W$_4$S$_5$Se$_3$ (Pm), Pm ordered phase, 25% dissimilar pairs by GFN1-xTB (tight binding) → energy relative to the Pm order with 45% unlike pairs 11.25 meV/atom